Calculated properties

Calculations on F occupying the oxygen site in a-InGaZnO4 (at an O site originally bonded to Ga at 1.89 Å, Ga at 1.89 Å, In at 2.20 Å) with DFT-r2SCAN (remark: a learned potential made the glass; not checked against measurements; one site in one model) yield a reaction energy ΔE for V_O (charge 0) + ½F2 → filled site (charge +1) with EF at the conduction band minimum (negative if favourable) of -5.06 eV and a reaction energy ΔE for V_O (charge +2) + ½F2 → filled site (charge +1) with EF at the conduction band minimum (negative if favourable) of -3.81 eV.